DFT results

Crystal, Case, Method, Remark, "Core-level Ta 4f7/2 binding energy (from the Fermi level, calibrated to one measured line) [eV]"
distorted cubic TaN(100) without adsorbates, "surface Ta atom (bonded to 5 N, and to Si of the adsorbate; 0.6 Å below the adsorbate-free surface's top heavy atom) beside intact adsorbed SiCl4, coverage 0.65 per nm²", r²SCAN ΔSCF on r²SCAN+rVV10 geometries, "its lab check passed, but had no case like this; the thin slab distorts; the surface is metastable, as it has a lower form; partly dissociated, with a bond stretched by over 18%; the slab is probably too thin, so it may be 0.4 eV off; its calibration, in a metal, may not carry over; at best metastable, as a reacted form is lower", 23.87